DD-PBE0 on HSE06 geometries run on zinc-blende GaP [F4̄3m, #216], Pt atom occupying a Ga lattice site (PtGa), charge -2, spin 1/2, about Cs symmetry, nucleus: Pt with 4 P at 2.32 to 2.33 Å, part of the defect and with the most spin (remark: transition-metal guests' couplings missed their lab check; the orbital term is left out, and may be large) finished: axial ¹⁹⁵Pt hyperfine coupling b (A∥ = a + 2b) = 252 MHz
PBEsol on HSE06 geometries run on monoclinic ZrO₂ [P2₁/c, #14], Pt atom occupying a Zr lattice site (PtZr), charge +2, spin 1, about C1 symmetry, nucleus: Pt with 6 O at 1.93 to 1.98 Å, part of the defect, 1.96 Å from the atom with the most spin (remark: transition-metal guests' couplings missed their lab check; a lower, rearranged state exists; the orbital term is left out, and may be large) finished: axial ¹⁹⁵Pt hyperfine coupling b (A∥ = a + 2b) = -61.8 MHz